## zincblende boron nitride, magnesium–hydrogen defect pair (Mg_B–H_i), charge -1, spin 1/2, about C3v symmetry, nucleus: B with 4 N at 1.51 to 1.61 Å and 1 H at 1.61 Å, 1.61 Å from the atom with the most spin, mean of 3 alike
DD-PBE0 on HSE06 geometries results
remark: this charge is never the stable one
a_iso(¹¹B): 2.93 MHz
b(¹¹B) (A∥ = a + 2b): 2.19 MHz
¹¹B quadrupolar coupling constant CQ: -0.67 MHz
Voronoi spin population of the atom: 0.003 electrons